DFT results

DFT-PBE run on La2NiZnSb4 (space group P-4m2), at 8 GPa finished: DOS within ~0.2 eV of E_F = 0.320 states/eV per atom
DFT (LDA) run on Ti2Zr2HfN5 (space group R-3m) finished: DOS within ~0.2 eV of E_F = 0.373 states/eV per atom
DFT-PBEsol run on NbS2, sheet, -3% uniaxial strain in its plane, at right angles to a shortest lattice vector finished: DOS within ~0.2 eV of E_F = 0.805 states/eV per atom, total energy per atom referenced to zero strain = 8.092 meV per atom, uniaxial stress (tension positive) = -2.802 N/m
DFT-PBE run on NbZrN2 (space group P-6m2), -1.5% biaxial strain in the (0001) plane finished: DOS within ~0.2 eV of E_F = 0.349 states/eV per atom, ⟨v_F⟩ = 4.346 10⁵ m/s, total energy per atom referenced to zero strain = 9.896 meV per atom, average in-plane stress (tensile positive) = -9.651 GPa
DFT-PBEsol run on RuPtNi2Ge4 (space group Pm) finished: DOS within ~0.2 eV of E_F = 0.308 states/eV per atom
DFT-PBEsol run on WVO5 (space group I4mm), at 5 GPa finished: DOS within ~0.2 eV of E_F = 0.296 states/eV per atom
DFT-PBE run on VN (space group F-43m) finished: DOS within ~0.2 eV of E_F = 1.053 states/eV per atom, ⟨v_F⟩ = 2.384 10⁵ m/s
DFT-PBE run on Ge3C (space group P2/m), +2.4% biaxial strain in the (001) plane, other dimensions held finished: DOS within ~0.2 eV of E_F = 0.170 states/eV per atom, total energy per atom referenced to zero strain = 10.96 meV per atom, average in-plane stress (tensile positive) = 3.785 GPa
DFT-PBE run on SnGaFe6 (space group P-6m2) finished: DOS within ~0.2 eV of E_F = 0.588 states/eV per atom, spin polarization P close to the Fermi level = -24.79 %, maximum local spin moment = 2.249 μB
LAK run on Nb3GeS4O (space group P-6m2) finished: DOS within ~0.2 eV of E_F = 0.321 states/eV per atom
DFT-r2SCAN run on Al2NiRh (space group P4/mmm), +2.4% uniaxial strain along [001], other dimensions held finished: DOS within ~0.2 eV of E_F = 0.416 states/eV per atom, ⟨v_F⟩ = 4.775 10⁵ m/s
DFT-PBE run on Zr2Hf2Si3Ge (space group Pm), -2.4% biaxial strain in the (001) plane finished: DOS within ~0.2 eV of E_F = 0.266 states/eV per atom